First-principles data

With r2SCAN+rVV10, we obtain for a T-phase (P42/nmc) ZrO2 (100) film with 8 layers of metal ions and vacuum on both sides (indexed with a = 3.6 Å, b = 3.6 Å, c = 5.2 Å, coverage of 1 H2O per 37 Å² on each surface) (remark: not checked against measurements; it may have no barrier to the lower form; only metastable) an energy relative to the bulk monoclinic (P21/c) phase and free H2O at 0 K of 335.6 meV per cation and an energy above the lowest structure found for this film of 12 meV per cation.
With one-shot HSE06 on r2SCAN+rVV10 orbitals and geometries, we obtain for a vacuum-separated Hf0.5Zr0.5O2 (-111) slab containing 2 cation layers and constructed from the monoclinic structure (space group P21/c) (cations ordered in alternating Hf and Zr planes, 4 H2O per surface, in-plane cell area 44 Å²) (remark: not checked against measurements) an energy relative to the bulk monoclinic (P21/c) phase and free H2O at 0 K of -203.3 meV per cation.
Calculations on a vacuum-separated HfO2 (001) slab containing 6 cation layers and constructed from the monoclinic structure (space group P21/c) (each surface carrying 2 added H2O per 26 Å²) with LDA on r2SCAN+rVV10 geometries (remark: not checked against measurements) yield an energy relative to the bulk monoclinic (P21/c) phase and free H2O at 0 K of -111.5 meV per cation.